First-principles data

| formula | symmetry | method | enthalpy of formation [eV/atom] |
|---|---|---|---|
| titanium molybdenum phosphide (TiMo2P) | I-42m, #121 | r2SCAN | -0.59 |
| Sc7As3Se | P3m1, #156 | r2SCAN | -1.12 |
| calcium iron nitride (Ca9Fe2N8) | C2/m, #12 | r2SCAN | -0.88 |
| pyrochlore lanthanum dititanate | - | r²SCAN+U | -3.61 |
| TbIrSe3 | Pnma | r²SCAN+rVV10 | -1.24 |
| BiCdO2Cl | P4mm | r²SCAN+D4 | -1.39 |
| MgCu3 intermetallic | P-4m2, #115 | r2SCAN | -0.06 |
| beryllium rhodium oxide (BeRh2O4) | Fd-3m, #227 | HSE06 | -1.36 |